Computed values

La-doped antipolar orthorhombic Pbca ZrO2 with 6.25% La on the cation sites and 1.56% charge-compensating O vacancies on the O sites (clamped to the polar phase's (111) plane at +1% biaxial strain, in its own lowest orientation, one quasi-random Zr30La2O63 cell) was studied in r2SCAN+rVV10 (remark: not checked against measurements), where its calculated bandgap (counting any defect levels) equals 4.05 eV.

silver (111) surface, bare before adsorption, with 6.9 × 10¹⁴ Br atoms/cm² adsorbed (0.86 nm² cell) was studied in r2SCAN+rVV10 (remark: a rebuilt layer, which a real surface needn't reach), where its q_Br from Bader charge analysis, averaged over added Br with 3 Ag in the first coordination shell equals -0.43 e and its mean Br-Ag bond length for added Br bonded to 3 Ag equals 2.754 Å.

a Ge dangling bond (backed by two Si and one Ge) with added OH near the interface of SiO2 on relaxed Si0.5Ge0.5(001) (0.5 Å into the Si0.5Ge0.5 from interface 2) was studied in TASK (remark: one site in one model; shallow levels aren't counted; a lower structure may be missing), where its defect charge q stable over the whole Si0.5Ge0.5 bandgap equals 0.00 e.

Within r2SCAN+rVV10, the etch step (*Ge)GeF3 + HF(g) → *GeH + GeF4(g) (HF breaking the last Ge-Ge back bond; once the site has reacted with 2 F2) on fluorine-terminated germanium (110) with one Ge-F bond per top-layer atom (1.36 nm² cell) (remark: may include the relief of strain in an etched pit; other bonds change too) is found to have a ZPE contribution to the overall reaction energy (reactants and products both separated) of -0.01 eV.

An O atom (neighbours Zn at 1.97 Å (which has 4 O), Zn at 1.98 Å (4 O), Zn at 1.99 Å (4 O), In at 2.10 Å (5 O); 3.58 Å from the defect) at an O vacancy (charge +2; the missing O was bonded to 1 In and 2 Zn; nearest metals In at 2.1 Å, Zn at 2.3 Å, Zn at 2.4 Å, Zn at 3.1 Å and Zn at 3.1 Å) in amorphous In-Zn oxide (In:Zn = 1:5) (1 eV broadening, energy scale calibrated to ZnO's measured peak) was studied in r2SCAN with half a core hole (remark: not checked against measurements; a learned potential made the glass), where its O K-edge XAS peak cross-section (1st of 2 peaks) equals 0.81 Mb and its σ_abs at O K-edge peak 2 of 2 equals 1.36 Mb.

Within HSE06 + transition-state theory with a kT/h prefactor, an O vacancy near the interface of SiO2 on the polar faces of 4H-SiC (model 4) (5.1 Å into the amorphous SiO2 from interface 1, the Si face, (0001), of 4H-SiC against SiO2, total charge 0, reaction: Si-Si + a free H atom → Si• + H-Si, or a bridge of H) (remark: one path at one site in one model; not checked against measurements) is found to have a common logarithm of the zero-point-corrected back-reaction rate in s⁻¹ at 125 °C of -14.7 and a common logarithm of the zero-point-corrected back-reaction rate in s⁻¹ at 400 °C of -3.2.

Within r²SCAN, an In atom (bonded to 6 O; 3.69 Å from the defect) at interstitial H (charge -1; as H on metal; nearest metals Zn at 1.6 Å, Zn at 1.7 Å, Zn at 2.0 Å, Zn at 2.6 Å and Zn at 3.4 Å) in amorphous InZnO_x (In/Zn = 1/3) (remark: not checked against measurements; a learned potential made the glass; usually not the lowest form at this charge; without the cell's charged background, about 0.2 eV higher per unit of positive charge; with the core hole its sign may differ) is found to have an initial-state contribution to the In 1s binding energy shift from the average over In atoms in the defect-free film of 0.11 eV and a defect-induced initial-state shift in the In 1s binding energy of the same atom of 0.05 eV.

A Cl atom (bonded to Ta, and to Ir of the surface; one of 2 alike) of intact adsorbed TaCl5 on Ir(111) slab with a p(2×2) array of O adatoms in threefold fcc positions (¼ monolayer) (coverage 0.98 per nm²) was studied in r2SCAN ΔSCF on r2SCAN+rVV10 geometries (remark: not checked against measurements; at best metastable, as a reacted form is lower; a bond of the surface opens), where its ΔE_B(Cl 2p3/2) + Φ(adsorbate-free surface), relative to the average over 5 Cl bonded to Ta in gaseous TaCl5 equals -2.40 eV, its initial-state part of the Cl 2p3/2 shift (relative to Cl bonded to Ta in gaseous TaCl5, a mean over 5 such atoms, after adding the adsorbate-free surface's work function) equals -0.02 eV and its final-state (screening) part of the Cl 2p3/2 shift (relative to Cl bonded to Ta in gaseous TaCl5, a mean over 5 such atoms, after adding the adsorbate-free surface's work function) equals -2.38 eV.

Within r²SCAN, an isolated [10-10] nanowire with a diameter of 0.82 nm, made of tantalum disilicide (P6222) (30 atoms per repeat, as Ta10Si20, 300 K, current along the wire, by projection on atomic spheres) is found to have a relative contribution of under-coordinated atoms to the ballistic conductance of 90.0 %.

Within optB88-vdW//rev-vdW-DF2, the reaction CoCp2* + O* → Co(Cp)* + cyclo[CH(O)CHCHCHCH]* on Co(0001) (remark: the same calculation in rev-vdW-DF2 missed its lab check; only an estimate, as no saddle converged) is found to have an activation barrier from reactants adsorbed at infinite separation of 1.33 eV.

the intermediate state in Si-O bond cleavage by H3PO4(aq) in SiO2 modeled as the cluster Si(OH)2F-OSiH3 (4 further explicit waters, etchant at 1 mol/L, associative path; at this point: adduct) was studied in ωB97M-V/SMD//B3LYP-D4, where its WBI of the Si–O bond to the leaving group equals 0.69, its IAO net charge q(Si) of the central atom equals 1.92 e and its net atomic charge of the leaving O from IAO population analysis equals -1.02 e.

Within PW6B95-D3(BJ)//ωB97X-D3(BJ), the product complex of the gas-phase protolysis Rh(EtCp)(chd) + CH3OH → Rh(CH3O)(chd) + EtCpH (singlet; EtCpH: 1-ethylcyclopentadiene, chd: 1,3-cyclohexadiene) (remark: not checked against measurements) is found to have a ΔH(298 K) relative to separated reactants of 98.8 kJ mol⁻¹.